## lithium zinc phosphate (LiZnPO4) (space group I-4, #82)
HSE06 results
calculated lowest direct bandgap: 7.160 eV

## InGa3As3N (space group Pm), +3.6% uniaxial strain along [001]
PBEsol results
strain energy: 9.369 meV per atom
axial stress under uniaxial loading (tensile positive): 4.005 GPa

## Be2CdZnTe2Se2 (space group Pmm2, #25)
r2SCAN results
remark: without LO-TO splitting
highest Γ-point phonon frequency: 468 cm^-1

## MgTaAu2 (space group I4/mmm, #139), lattice fixed to that of MgTaIr2
PBEsol results
ab-plane electron-phonon resistivity at 300 K: 19.27 μΩ·cm
c-axis resistivity due to electron-phonon scattering at 300 K: 29.71 μΩ·cm
electron-phonon coupling constant λ: 0.505
mean free path le of conduction electrons at 300 K: 5.162 nm

## Mg2Sc2Cd3Zn (space group P-4m2, #115)
PET-OMat-S (machine-learned potential) results
average volume per atom: 20.6 A^3/atom

## Pt5AlGe (space group P4/mmm, #123)
r2SCAN results
average volume per atom: 15.5 A^3/atom

## VMo3N4 (space group P-6m2, #187), sheared by +1.2% between the [0001] and [1-100] axes
SOGGA11 results
near-Fermi-level density of states (DOS, window half-width ≈ 0.2 eV): 0.369 states/eV per atom

## Sc4FeRu3In4 (space group Imm2, #44)
PET-OMat-S (machine-learned potential) results
ΔHf: -0.33 eV per atom